LaNi2Pt2Ga6 (space group Amm2) by HSE (remark: doubtful) -> energy of mixing from LaPt4Ga6 and LaNi4Ga6 in the P-6m2 structure -2.947 meV/atom